r2SCAN+rVV10 predicts that amorphous boron-carbon-nitrogen (5 at.% B, 90 at.% C and 5 at.% N, ρ = 3.092 g/cm³) (remark: a learned potential made the glass) has a Young's modulus E of 687 GPa, a ⟨CN⟩ of 3.69, an average bond distance of 1.530 angstrom, a formation energy of 0.557 eV atom⁻¹ and a scalar pressure of 8.2 GPa.
r2SCAN+rVV10 gives a-Si₀.₁₀₅C₀.₈₉₅:H (5 at.% H, ρ = 2.803 g/cm³) (remark: a learned potential made the glass) a Young's modulus E of 405 GPa, a ⟨CN⟩ of 3.57, an average bond distance of 1.603 angstrom, a formation energy of 0.552 eV atom⁻¹ and a scalar pressure of 4.6 GPa.
r2SCAN+rVV10 predicts that amorphous boron-carbon-nitrogen (46 at.% B, 8 at.% C and 46 at.% N, ρ = 3.017 g/cm³) (remark: a learned potential made the glass) has a Young's modulus E of 484 GPa, a ⟨CN⟩ of 3.56, an average bond distance of 1.529 angstrom, a formation energy of -0.735 eV atom⁻¹ and a scalar pressure of 7.2 GPa.
r2SCAN+rVV10 gives amorphous C56B35N9 at 2.720 g/cm³ (remark: a learned potential made the glass) a Young's modulus E of 406 GPa, a ⟨CN⟩ of 3.66, an average bond distance of 1.559 angstrom, a formation energy of 0.244 eV atom⁻¹ and a scalar pressure of 5.6 GPa.
r2SCAN+rVV10 predicts that amorphous C69Si31 at 2.506 g/cm³ (remark: a learned potential made the glass) has a Young's modulus E of 214 GPa, a ⟨CN⟩ of 3.48, an average bond distance of 1.769 angstrom, a formation energy of 0.517 eV atom⁻¹ and a scalar pressure of -1.3 GPa.
r2SCAN+rVV10 predicts that amorphous C57Si28H8N7 at 2.716 g/cm³ (remark: a learned potential made the glass) has a Young's modulus E of 273 GPa, a ⟨CN⟩ of 3.61, an average bond distance of 1.744 angstrom, a formation energy of 0.197 eV atom⁻¹ and a scalar pressure of 0.58 GPa.
r2SCAN+rVV10 predicts that amorphous N51B44Si5 at 2.297 g/cm³ (remark: a learned potential made the glass) has a Young's modulus E of 210 GPa, an average bond distance of 1.503 angstrom, a formation energy of -0.980 eV atom⁻¹ and a scalar pressure of -2.1 GPa.
r2SCAN+rVV10 gives a-SiN (ρ = 2.854 g/cm³) (remark: a learned potential made the glass) a Young's modulus E of 228 GPa, a ⟨CN⟩ of 3.50, an average bond distance of 1.841 angstrom, a formation energy of -0.861 eV atom⁻¹ and a scalar pressure of -4.6 GPa.